compound & symmetry & method & result \\
\hline
Zn3Se2S & Cc & r2SCAN & Zn root mean square displacement (1D RMSD) at 298 K 0.108 Å; Se root mean square displacement (1D RMSD) at 298 K 0.093 Å; S root mean square displacement (1D RMSD) at 298 K 0.092 Å \\
Ca$_4$Ru$_6$O$_{19}$ & #197 & r2SCAN & Ca root mean square displacement (1D RMSD) at 298 K 0.108 Å; Ru root mean square displacement (1D RMSD) at 298 K 0.069 Å; O root mean square displacement (1D RMSD) at 298 K 0.091 Å \\
ZnInMoF$_6$ & #149 & r2SCAN+U & Zn root mean square displacement (1D RMSD) at 298 K 0.135 Å; In root mean square displacement (1D RMSD) at 298 K 0.178 Å; Mo root mean square displacement (1D RMSD) at 298 K 0.124 Å; F root mean square displacement (1D RMSD) at 298 K 0.162 Å \\
Cs$_2$Ba$_2$(CO$_3$)$_3$ & #199 & r2SCAN & Cs root mean square displacement (1D RMSD) at 298 K 0.148 Å; Ba root mean square displacement (1D RMSD) at 298 K 0.111 Å; C root mean square displacement (1D RMSD) at 298 K 0.114 Å; O root mean square displacement (1D RMSD) at 298 K 0.154 Å \\
LaIrP & I41md & r2SCAN & La root mean square displacement (1D RMSD) at 298 K 0.083 Å; Ir root mean square displacement (1D RMSD) at 298 K 0.082 Å; P root mean square displacement (1D RMSD) at 298 K 0.084 Å \\
AgAsO$_2$ & #5 & r2SCAN & Ag root mean square displacement (1D RMSD) at 298 K 0.139 Å; As root mean square displacement (1D RMSD) at 298 K 0.101 Å; O root mean square displacement (1D RMSD) at 298 K 0.123 Å \\
Mg$_2$Si$_2$As$_3$P & #5 & r2SCAN & Mg root mean square displacement (1D RMSD) at 298 K 0.112 Å; Si root mean square displacement (1D RMSD) at 298 K 0.086 Å; As root mean square displacement (1D RMSD) at 298 K 0.092 Å; P root mean square displacement (1D RMSD) at 298 K 0.091 Å \\
VOF$_3$ & #14 & r2SCAN+rVV10 & V root mean square displacement (1D RMSD) at 298 K 0.093 Å; O root mean square displacement (1D RMSD) at 298 K 0.108 Å; F root mean square displacement (1D RMSD) at 298 K 0.120 Å \\